Computed values

Ga$_3$CuAs$_2$Se$_2$ [P$\bar{4}$m2]; Boltzmann equation in the hybrid HSE06; share of the lattice thermal conductivity that is tunnelling between modes at 300 K by the Boltzmann equation in HSE06 1.00 %; ratio of the best direction's lattice thermal conductivity to the worst's at 300 K by the Boltzmann equation in HSE06 1.88; lattice thermal conductivity in its worst direction at 300 K by the Boltzmann equation in HSE06 6.10 W/(m K); mean width of the phonons, as a share of their frequency, at 300 K by the Boltzmann equation in HSE06 1.20 %; mean lattice thermal conductivity at 300 K by the Boltzmann equation in HSE06 9.69 W/(m K); mean lattice thermal conductivity in HSE06 at 300 K in grains of 20 nm 2.5 W/(m K)
PbAl4O7 [Pmn21]; Boltzmann equation in the hybrid HSE06; share of the lattice thermal conductivity that is tunnelling between modes at 300 K by the Boltzmann equation in HSE06 8.53 %; mean width of the phonons, as a share of their frequency, at 300 K by the Boltzmann equation in HSE06 1.43 %; mean lattice thermal conductivity at 300 K by the Boltzmann equation in HSE06 4.34 W/(m K)
ScCu$_2$YTe$_4$ [P2/m]; Boltzmann equation in the hybrid HSE06; share of the lattice thermal conductivity that is tunnelling between modes at 300 K by the Boltzmann equation in HSE06 10.80 %; ratio of the best direction's lattice thermal conductivity to the worst's at 300 K by the Boltzmann equation in HSE06 1.83; lattice thermal conductivity in its worst direction at 300 K by the Boltzmann equation in HSE06 1.22 W/(m K); mean width of the phonons, as a share of their frequency, at 300 K by the Boltzmann equation in HSE06 4.52 %; mean lattice thermal conductivity at 300 K by the Boltzmann equation in HSE06 1.65 W/(m K); mean lattice thermal conductivity in HSE06 at 300 K in grains of 20 nm 0.834 W/(m K)
Al$_2$GeTe [I$\bar{4}$2d]; Boltzmann equation in the hybrid HSE06; share of the lattice thermal conductivity that is tunnelling between modes at 300 K by the Boltzmann equation in HSE06 0.63 %; ratio of the lattice thermal conductivity in HSE06 at 300 K in the best direction to that in the worst 1.08; lattice thermal conductivity in HSE06 at 300 K in the worst direction 21.37 W/(m K); mean width of the phonons, as a share of their frequency, in HSE06 at 300 K 0.7 %; mean lattice thermal conductivity at 300 K by the Boltzmann equation in HSE06 22.47 W/(m K)
pseudobrookite magnesium dititanate; Boltzmann equation in the hybrid HSE06; share of the lattice thermal conductivity that is tunnelling between modes at 300 K by the Boltzmann equation in HSE06 7.66 %; ratio of the best direction's lattice thermal conductivity to the worst's at 300 K by the Boltzmann equation in HSE06 1.18; lattice thermal conductivity in its worst direction at 300 K by the Boltzmann equation in HSE06 9.15 W/(m K); mean width of the phonons, as a share of their frequency, at 300 K by the Boltzmann equation in HSE06 2.94 %; mean lattice thermal conductivity at 300 K by the Boltzmann equation in HSE06 9.91 W/(m K); mean lattice thermal conductivity in HSE06 at 300 K in grains of 20 nm 3.81 W/(m K)
langasite-type SNGS; Boltzmann equation in the hybrid HSE06; share of the lattice thermal conductivity that is tunnelling between modes at 300 K by the Boltzmann equation in HSE06 31.90 %; ratio of the best direction's lattice thermal conductivity to the worst's at 300 K by the Boltzmann equation in HSE06 1.46; lattice thermal conductivity in its worst direction at 300 K by the Boltzmann equation in HSE06 1.39 W/(m K); mean width of the phonons, as a share of their frequency, at 300 K by the Boltzmann equation in HSE06 3.13 %; mean lattice thermal conductivity in HSE06 at 300 K 1.6 W/(m K)
GaInAg$_2$Te$_4$ [I$\bar{4}$]; Boltzmann equation in the hybrid HSE06; share of the lattice thermal conductivity that is tunnelling between modes at 300 K by the Boltzmann equation in HSE06 3.61 %; ratio of the best direction's lattice thermal conductivity to the worst's at 300 K by the Boltzmann equation in HSE06 1.01; lattice thermal conductivity in its worst direction at 300 K by the Boltzmann equation in HSE06 2.01 W/(m K); mean width of the phonons, as a share of their frequency, at 300 K by the Boltzmann equation in HSE06 3.24 %; mean lattice thermal conductivity in HSE06 at 300 K 2.02 W/(m K)
CaSc$_2$O$_4$ (calcium scandate) [Pnma]; Boltzmann equation in the hybrid HSE06; share of the lattice thermal conductivity that is tunnelling between modes at 300 K by the Boltzmann equation in HSE06 10.29 %; ratio of the best direction's lattice thermal conductivity to the worst's at 300 K by the Boltzmann equation in HSE06 2.39; lattice thermal conductivity in HSE06 at 300 K in the worst direction 4.64 W/(m K); mean width of the phonons, as a share of their frequency, at 300 K by the Boltzmann equation in HSE06 1.92 %; mean lattice thermal conductivity at 300 K by the Boltzmann equation in HSE06 6.80 W/(m K)
BiMg2GaN4 [Pmn21]; Boltzmann equation in the hybrid HSE06; share of the lattice thermal conductivity that is tunnelling between modes at 300 K by the Boltzmann equation in HSE06 0.30 %; ratio of the best direction's lattice thermal conductivity to the worst's at 300 K by the Boltzmann equation in HSE06 1.37; lattice thermal conductivity in its worst direction at 300 K by the Boltzmann equation in HSE06 40.95 W/(m K); mean width of the phonons, as a share of their frequency, in HSE06 at 300 K 0.4 %; mean lattice thermal conductivity in HSE06 at 300 K 49.01 W/(m K)
brownmillerite dicalcium aluminate; Boltzmann equation in the hybrid HSE06; share of the lattice thermal conductivity that is tunnelling between modes at 300 K by the Boltzmann equation in HSE06 17.22 %; ratio of the best direction's lattice thermal conductivity to the worst's at 300 K by the Boltzmann equation in HSE06 1.34; lattice thermal conductivity in its worst direction at 300 K by the Boltzmann equation in HSE06 4.48 W/(m K); mean width of the phonons, as a share of their frequency, in HSE06 at 300 K 3.7 %; mean lattice thermal conductivity in HSE06 at 300 K 5.25 W/(m K)
RuGd$_2$LiO$_6$ [P2$_1$/c]; Boltzmann equation in the hybrid HSE06; share of the lattice thermal conductivity that is tunnelling between modes at 300 K by the Boltzmann equation in HSE06 13.39 %; mean width of the phonons, as a share of their frequency, in HSE06 at 300 K 4.0 %
CsHoZnTe3 [Cmcm]; Boltzmann equation in the hybrid HSE06; share of the lattice thermal conductivity that is tunnelling between modes at 300 K by the Boltzmann equation in HSE06 9.68 %; ratio of the best direction's lattice thermal conductivity to the worst's at 300 K by the Boltzmann equation in HSE06 4.48; lattice thermal conductivity in its worst direction at 300 K by the Boltzmann equation in HSE06 0.28 W/(m K); mean width of the phonons, as a share of their frequency, at 300 K by the Boltzmann equation in HSE06 2.93 %; mean lattice thermal conductivity in HSE06 at 300 K 0.751 W/(m K)